First-principles data

rubidium sodium hydride (RbNa$_{2}$H$_{3}$) (space group Immm), (010) slab, film 9.5 angstroms in thickness by PBEsol → ionization energy 3.99 eV
Cu1 Ge1 P3 Si1 (space group Cm), (010) slab, film 3.7 angstroms in thickness by r²SCAN → ionization energy 5.36 eV